{"compound": "the gas-phase dissociative ionization e⁻ + SnMe3(NH2) → SnMe3⁺ + NH2 + 2 e⁻", "method": "ωB97M-V//ωB97X-D3(BJ)", "remark": "not checked against measurements", "thermochemical threshold at 0 K [eV]": 9.61}
{"compound": "gas-phase ion-pair formation e⁻ + HfCp2(NH2) → HfCp(NH2)⁺ + Cp⁻ + e⁻", "method": "r2SCAN-D4//ωB97X-D3(BJ)", "remark": "not checked against measurements", "thermochemical threshold at 0 K [eV]": 8.81}
{"compound": "gas-phase dissociative electron attachment e⁻ + InMe2(O2CH) → InMe2⁻ + O2CH", "method": "ωB97M-V//ωB97X-D3(BJ)", "remark": "not checked against measurements", "thermochemical threshold at 0 K [eV]": 3.51}
{"compound": "the gas-phase dissociative ionization e⁻ + HfCl2(NH2) → HfCl(NH2) + Cl⁺ + 2 e⁻", "method": "CCSD(T)//ωB97X-D3(BJ)", "remark": "not checked against measurements; the spin-orbit correction may lower a closed shell slightly too much", "thermochemical threshold at 0 K [eV]": 17.96}
{"compound": "gas-phase ion-pair formation e⁻ + SiMeF → SiMe⁺ + F⁻ + e⁻", "method": "ωB97M-V//ωB97X-D3(BJ)", "remark": "not checked against measurements", "thermochemical threshold at 0 K [eV]": 9.84}
{"compound": "ion-pair production in the gas phase (e + TiCl₄(OH₂) → H₂O⁺ + TiCl₄⁻ + e)", "method": "B2GP-PLYP-D3(BJ)//ωB97X-D3(BJ)", "remark": "not checked against measurements", "thermochemical threshold at 0 K [eV]": 10.12}
{"compound": "gas-phase dissociative electron attachment e⁻ + SiH2(NEt2)2 → SiH(NEt2)2 + H⁻", "method": "B2GP-PLYP-D3(BJ)//ωB97X-D3(BJ)", "remark": "not checked against measurements", "thermochemical threshold at 0 K [eV]": 3.35}
{"compound": "the gas-phase dissociative ionization e⁻ + InH(OH) → In(OH) + H⁺ + 2 e⁻", "method": "PBE0-D3(BJ)//ωB97X-D3(BJ)", "remark": "not checked against measurements", "thermochemical threshold at 0 K [eV]": 14.52}
{"compound": "dissociative ionization of gas-phase SnFCl₂ by electron impact to give SnCl₂⁺ + F + 2e⁻", "method": "B2GP-PLYP-D3(BJ)//ωB97X-D3(BJ)", "remark": "not checked against measurements", "thermochemical threshold at 0 K [eV]": 12.74}
{"compound": "gas-phase dissociative electron attachment e⁻ + AlMe2(NHMe) → AlMe2 + NHMe⁻", "method": "r2SCAN-D4//ωB97X-D3(BJ)", "remark": "not checked against measurements", "thermochemical threshold at 0 K [eV]": 3.81}
{"compound": "I atom elimination from GaClI₂ upon gas-phase electron capture to leave the GaClI⁻ anion", "method": "r2SCAN-D4//ωB97X-D3(BJ)", "remark": "not checked against measurements", "thermochemical threshold at 0 K [eV]": -0.20}
{"compound": "the gas-phase dissociative electron attachment e⁻ + Rh(MeCp)(C2H4) → Rh(C2H4)⁻ + MeCp", "method": "B2GP-PLYP-D3(BJ)//ωB97X-D3(BJ)", "remark": "not checked against measurements", "thermochemical threshold at 0 K [eV]": 3.26}
{"compound": "electron-impact ion-pair formation from gas-phase AsHI giving AsI⁺ and H⁻", "method": "CCSD(T)//ωB97X-D3(BJ)", "remark": "not checked against measurements", "thermochemical threshold at 0 K [eV]": 10.38}
{"compound": "gas-phase ion-pair formation e⁻ + ZnCl(OiPr) → ZnCl⁻ + OiPr⁺ (rearranged) + e⁻", "method": "r2SCAN-D4//ωB97X-D3(BJ)", "remark": "not checked against measurements", "thermochemical threshold at 0 K [eV]": 7.08}
{"compound": "gas-phase dissociative electron attachment e⁻ + Rh(Me-amd) → Rh + Me-amd⁻", "system": "Me-amd: N,N'-dimethylacetamidinato", "method": "PBE0-D3(BJ)//ωB97X-D3(BJ)", "remark": "not checked against measurements; a ground state's spin is unsure; an atom's spin-orbit lowering may be too small", "thermochemical threshold at 0 K [eV]": 1.17}
{"compound": "gas-phase DEA reaction BH₂F + e⁻ → BH₂ + F⁻", "method": "CCSD(T)//ωB97X-D3(BJ)", "remark": "not checked against measurements", "thermochemical threshold at 0 K [eV]": 3.92}
{"compound": "dissociative ionization of gas-phase IrH₃ by electron impact to give IrH₂⁺ + H + 2e⁻", "method": "ωB97M-V//ωB97X-D3(BJ)", "remark": "not checked against measurements", "thermochemical threshold at 0 K [eV]": 11.84}
{"compound": "gas-phase dissociative ionization e⁻ + MgMe(NH2) → MgMe + NH2⁺ + 2 e⁻", "method": "r2SCAN-D4//ωB97X-D3(BJ)", "remark": "not checked against measurements", "thermochemical threshold at 0 K [eV]": 14.45}
{"compound": "gas-phase dissociative electron attachment e⁻ + EtNH2 → CH3CHNH2⁻ + H", "system": "parent molecule: ethylamine", "method": "PBE0-D3(BJ)//ωB97X-D3(BJ)", "remark": "not checked against measurements", "thermochemical threshold at 0 K [eV]": 4.30}
{"compound": "gas-phase dissociative electron attachment e⁻ + AlCpCl → AlCl + Cp⁻", "method": "r2SCAN-D4//ωB97X-D3(BJ)", "remark": "not checked against measurements", "thermochemical threshold at 0 K [eV]": 0.14}
{"compound": "gas-phase dissociative ionization e⁻ + TiMeF2 → TiF2⁺ + CH3 + 2 e⁻", "method": "ωB97M-V//ωB97X-D3(BJ)", "remark": "not checked against measurements", "thermochemical threshold at 0 K [eV]": 10.62}
{"compound": "electron-impact ion-pair formation from gas-phase AlH(PH₃) giving Al(PH₃)⁺ and H⁻", "method": "B2GP-PLYP-D3(BJ)//ωB97X-D3(BJ)", "remark": "not checked against measurements", "thermochemical threshold at 0 K [eV]": 7.70}
{"compound": "gas-phase dissociative electron attachment e⁻ + SnMe3(SMe) → SnMe3⁻ + SMe", "method": "B2GP-PLYP-D3(BJ)//ωB97X-D3(BJ)", "remark": "not checked against measurements", "thermochemical threshold at 0 K [eV]": 1.53}
{"compound": "gas-phase ion-pair formation e⁻ + ZnCl(StBu) → ZnCl⁻ + StBu⁺ (rearranged) + e⁻", "method": "PBE0-D3(BJ)//ωB97X-D3(BJ)", "remark": "not checked against measurements", "thermochemical threshold at 0 K [eV]": 7.56}